Calculated properties

At the r2SCAN level, Zn3RuO5 (Pmm2) shows a maximum atomic magnetic moment μ_max of 0.92 Bohr magnetons, a saturation magnetisation μ_0M_s of 0.00 T and a magnitude of the spin polarization at the Fermi level of 13 %.
At the r2SCAN level, MnHfF8 (P42/mmc) (remark: the magnetic order is undecided) shows a maximum atomic magnetic moment μ_max of 2.30 Bohr magnetons, a saturation magnetisation μ_0M_s of 0.00 T and an E(lowest non-FM order) − E(FM) of 0.0 meV per magnetic atom.
At the r²SCAN+rVV10 level, triclinic VSb₂Se₇ (P-1, triclinic) shows a maximum atomic magnetic moment μ_max of 1.22 Bohr magnetons and a saturation magnetisation μ_0M_s of 0.00 T.
According to r²SCAN+U, Cu2O3 (R-3c) has a maximum atomic magnetic moment μ_max of 0.88 Bohr magnetons, a saturation magnetisation μ_0M_s of 0.00 T and an E(lowest non-FM order) − E(FM) of -99 meV per magnetic atom.
At the r²SCAN+U+rVV10 level, hexagonal Ni₂NdSbO₆ (P6₃/m, hexagonal) (remark: 4f moments left out) shows a maximum atomic magnetic moment μ_max of 1.69 Bohr magnetons, a saturation magnetisation μ_0M_s of 0.00 T and an E(lowest non-FM order) − E(FM) of -6 meV per magnetic atom.
At the r2SCAN level, monoclinic Cr₆C (C2/m, monoclinic) shows a maximum atomic magnetic moment μ_max of 2.42 Bohr magnetons, a saturation magnetisation μ_0M_s of 0.00 T and a magnitude of the spin polarization at the Fermi level of 0.00 %.
At the r²SCAN+U level, triclinic Mo₁₉O₄₉ (P1, triclinic) (remark: the magnetic order is undecided) shows a maximum atomic magnetic moment μ_max of 1.61 Bohr magnetons, a saturation magnetisation μ_0M_s of 0.00 T and an E(lowest non-FM order) − E(FM) of -15.1 meV per magnetic atom.
At the r2SCAN level, hexagonal Sn₂HgFe (P-6m2, hexagonal) shows a maximum atomic magnetic moment μ_max of 2.67 Bohr magnetons, a saturation magnetisation μ_0M_s of 0.00 T, a magnitude of the spin polarization at the Fermi level of 0.00 % and an E(lowest non-FM order) − E(FM) of -6 meV per magnetic atom.